First-principles data

crystal & space group & method & result \\
\hline
Cu3YPb2Ba2O8 & P2221, orthorhombic & r²SCAN+U & Y-site V_zz -1.52 ×10²¹ V/m²; quadrupole asymmetry parameter for yttrium 0.41 \\
Cu3Au-type PtNi3 & - & DFT-r2SCAN & nearest-neighbour spacing d(Ni–Ni) 2.56 Å; nearest-neighbour Ni–Pt distance 2.56 Å \\
stannite-type HgCu2GeTe4 & - & r²SCAN+rVV10 & Cu 3d projected DOS at the Fermi level (states/eV per Cu atom) 0.029; Hg 5d projected DOS at the Fermi level (states/eV per Hg atom) 0.003; Ge 4s projected DOS at the Fermi level (states/eV per Ge atom) 0.006; Ge 4p projected DOS at the Fermi level (states/eV per Ge atom) 0.004; Te 5s projected DOS at the Fermi level (states/eV per Te atom) 0.001; Te 5p projected DOS at the Fermi level (states/eV per Te atom) 0.038 \\
CuPd6Sr2Si & C2/m, monoclinic & DFT-r2SCAN & Sr-site V_zz -0.55 ×10²¹ V/m²; quadrupole asymmetry parameter for strontium 0.27; modulus of the strontium nuclear quadrupole coupling e²Qq/h 4.07 MHz; highest ν_NQR(Sr) 0.674 MHz; Cu-site V_zz -4.10 ×10²¹ V/m²; quadrupole asymmetry parameter for copper 0.29 \\